- triclinic Bi2MgF12 (bismuth magnesium fluoride) in P-1, mobile electrons: HSE06 with spin–orbit coupling Seebeck coefficient S at T = 600 K and doping concentration 1e+18 cm⁻³ -578 uV/K, Seebeck coefficient S at T = 600 K and doping concentration 1e+19 cm⁻³ -380 uV/K, Seebeck coefficient S at T = 600 K and doping concentration 1e+20 cm⁻³ -193 uV/K, Seebeck coefficient S at T = 600 K and doping concentration 1e+21 cm⁻³ -55 uV/K
- K2Cd(SeO3)2 in R-3m, electrons: r²SCAN with spin–orbit coupling Seebeck coefficient S at T = 600 K and doping concentration 1e+18 cm⁻³ -600 uV/K, Seebeck coefficient S at T = 600 K and doping concentration 1e+19 cm⁻³ -404 uV/K, Seebeck coefficient S at T = 600 K and doping concentration 1e+20 cm⁻³ -229 uV/K, Seebeck coefficient S at T = 600 K and doping concentration 1e+21 cm⁻³ -131 uV/K
- BaGaTaO5 in C2/c, electrons: r²SCAN with spin–orbit coupling Seebeck coefficient S at T = 600 K and doping concentration 1e+18 cm⁻³ -592 uV/K, Seebeck coefficient S at T = 600 K and doping concentration 1e+19 cm⁻³ -395 uV/K, Seebeck coefficient S at T = 600 K and doping concentration 1e+20 cm⁻³ -216 uV/K, Seebeck coefficient S at T = 600 K and doping concentration 1e+21 cm⁻³ -100 uV/K
- tetragonal Cs3ZnH5 (cesium zinc hydride) in I4/mcm, mobile holes (h⁺): HSE06 with spin–orbit coupling Seebeck coefficient S at T = 600 K and doping concentration 1e+18 cm⁻³ 552 uV/K, Seebeck coefficient S at T = 600 K and doping concentration 1e+19 cm⁻³ 355 uV/K, Seebeck coefficient S at T = 600 K and doping concentration 1e+20 cm⁻³ 172 uV/K, Seebeck coefficient S at T = 600 K and doping concentration 1e+21 cm⁻³ 57 uV/K
- CoSb2-type rhodium diphosphide, mobile holes (h⁺): HSE06 with spin–orbit coupling Seebeck coefficient S at T = 600 K and doping concentration 1e+18 cm⁻³ 619 uV/K, Seebeck coefficient S at T = 600 K and doping concentration 1e+19 cm⁻³ 423 uV/K, Seebeck coefficient S at T = 600 K and doping concentration 1e+20 cm⁻³ 233 uV/K, Seebeck coefficient S at T = 600 K and doping concentration 1e+21 cm⁻³ 85 uV/K
- monoclinic lead metavanadate in C2/m, mobile electrons: HSE06 with spin–orbit coupling (remark: The electrons are so heavy that they may hop rather than move in bands, which the calculation assumes) Seebeck coefficient S at T = 600 K and doping concentration 1e+18 cm⁻³ -828 uV/K, Seebeck coefficient S at T = 600 K and doping concentration 1e+19 cm⁻³ -630 uV/K, Seebeck coefficient S at T = 600 K and doping concentration 1e+20 cm⁻³ -431 uV/K, Seebeck coefficient S at T = 600 K and doping concentration 1e+21 cm⁻³ -232 uV/K
- monoclinic Ge2AsS2 in C2/m, mobile electrons: r²SCAN with spin–orbit coupling (remark: The undoped crystal's own electrons and holes change the coefficient by 10 μV/K or more up to 10²¹ per cm³ at 300 K, up to 10²¹ at 600 K and up to 10²¹ at 900 K, and the second set's often at heavier doping and lower temperature too. Those values, of which some even have their sign reversed, hang on the overlap, and on giving electrons and holes the same relaxation time. r2SCAN can close a real gap. HSE06 gives these bands no gap) Seebeck coefficient S at T = 600 K and doping concentration 1e+18 cm⁻³ 11 uV/K, Seebeck coefficient S at T = 600 K and doping concentration 1e+19 cm⁻³ 11 uV/K, Seebeck coefficient S at T = 600 K and doping concentration 1e+20 cm⁻³ 12 uV/K, Seebeck coefficient S at T = 600 K and doping concentration 1e+21 cm⁻³ 18 uV/K
- andalusite-type Al2GeO5, mobile holes (h⁺): HSE06 with spin–orbit coupling Seebeck coefficient S at T = 600 K and doping concentration 1e+18 cm⁻³ 747 uV/K, Seebeck coefficient S at T = 600 K and doping concentration 1e+19 cm⁻³ 548 uV/K, Seebeck coefficient S at T = 600 K and doping concentration 1e+20 cm⁻³ 351 uV/K, Seebeck coefficient S at T = 600 K and doping concentration 1e+21 cm⁻³ 162 uV/K
- monoclinic AgHg2InS4 (silver mercury indium sulfide) in Cm, mobile electrons: r²SCAN with spin–orbit coupling (remark: The undoped crystal's own electrons and holes change the coefficient by 10 μV/K or more up to 10¹⁸ per cm³ at 300 K, up to 10¹⁹ at 600 K and up to 10¹⁹ at 900 K, and the second set's often at heavier doping and lower temperature too. Those values hang on the gap, and on giving electrons and holes the same relaxation time. r2SCAN usually makes a gap too narrow. HSE06 gives these bands a gap of 0.68 eV) Seebeck coefficient S at T = 600 K and doping concentration 1e+18 cm⁻³ -85 uV/K, Seebeck coefficient S at T = 600 K and doping concentration 1e+19 cm⁻³ -99 uV/K
- orthorhombic YAl2N3 (yttrium aluminum nitride) in Cmc2_1, mobile holes (h⁺): HSE06 with spin–orbit coupling Seebeck coefficient S at T = 600 K and doping concentration 1e+18 cm⁻³ 673 uV/K, Seebeck coefficient S at T = 600 K and doping concentration 1e+19 cm⁻³ 475 uV/K, Seebeck coefficient S at T = 600 K and doping concentration 1e+20 cm⁻³ 287 uV/K, Seebeck coefficient S at T = 600 K and doping concentration 1e+21 cm⁻³ 140 uV/K
- Ge2P2S6 in Pc, holes: r²SCAN with spin–orbit coupling Seebeck coefficient S at T = 600 K and doping concentration 1e+18 cm⁻³ 702 uV/K, Seebeck coefficient S at T = 600 K and doping concentration 1e+19 cm⁻³ 504 uV/K, Seebeck coefficient S at T = 600 K and doping concentration 1e+20 cm⁻³ 310 uV/K, Seebeck coefficient S at T = 600 K and doping concentration 1e+21 cm⁻³ 132 uV/K
- monoclinic BS2F3 in C2/c, mobile electrons: HSE06 with spin–orbit coupling Seebeck coefficient S at T = 600 K and doping concentration 1e+18 cm⁻³ -764 uV/K, Seebeck coefficient S at T = 600 K and doping concentration 1e+19 cm⁻³ -566 uV/K, Seebeck coefficient S at T = 600 K and doping concentration 1e+20 cm⁻³ -368 uV/K, Seebeck coefficient S at T = 600 K and doping concentration 1e+21 cm⁻³ -174 uV/K
- In3AlN4 in Cm, electrons: r²SCAN with spin–orbit coupling (remark: The undoped crystal's own electrons and holes change the coefficient by 10 μV/K or more up to 10¹⁸ per cm³ at 900 K, and the second set's often at heavier doping and lower temperature too. Those values hang on the gap, and on giving electrons and holes the same relaxation time. r2SCAN usually makes a gap too narrow. HSE06 gives these bands a gap of 1.42 eV) Seebeck coefficient S at T = 600 K and doping concentration 1e+18 cm⁻³ -307 uV/K, Seebeck coefficient S at T = 600 K and doping concentration 1e+19 cm⁻³ -136 uV/K, Seebeck coefficient S at T = 600 K and doping concentration 1e+20 cm⁻³ -45 uV/K
- Mg(IO3)2 in P21, holes: HSE06 with spin–orbit coupling (remark: The holes are so heavy that they may hop rather than move in bands, which the calculation assumes) Seebeck coefficient S at T = 600 K and doping concentration 1e+18 cm⁻³ 813 uV/K, Seebeck coefficient S at T = 600 K and doping concentration 1e+19 cm⁻³ 614 uV/K, Seebeck coefficient S at T = 600 K and doping concentration 1e+20 cm⁻³ 416 uV/K, Seebeck coefficient S at T = 600 K and doping concentration 1e+21 cm⁻³ 222 uV/K
- triclinic TiNbSbO6 in P-1, mobile electrons: r²SCAN with spin–orbit coupling Seebeck coefficient S at T = 600 K and doping concentration 1e+18 cm⁻³ -817 uV/K, Seebeck coefficient S at T = 600 K and doping concentration 1e+19 cm⁻³ -618 uV/K, Seebeck coefficient S at T = 600 K and doping concentration 1e+20 cm⁻³ -420 uV/K, Seebeck coefficient S at T = 600 K and doping concentration 1e+21 cm⁻³ -222 uV/K
- Ca5Ga2Sb6 in Pbam, electrons: r²SCAN with spin–orbit coupling (remark: The undoped crystal's own electrons and holes change the coefficient by 10 μV/K or more up to 10¹⁹ per cm³ at 300 K, up to 10²⁰ at 600 K and up to 10²⁰ at 900 K, and the second set's often at heavier doping and lower temperature too. Those values hang on the gap, and on giving electrons and holes the same relaxation time. r2SCAN usually makes a gap too narrow. HSE06 gives these bands a gap of 0.30 eV) Seebeck coefficient S at T = 600 K and doping concentration 1e+18 cm⁻³ -28 uV/K, Seebeck coefficient S at T = 600 K and doping concentration 1e+19 cm⁻³ -63 uV/K, Seebeck coefficient S at T = 600 K and doping concentration 1e+20 cm⁻³ -133 uV/K, Seebeck coefficient S at T = 600 K and doping concentration 1e+21 cm⁻³ -16 uV/K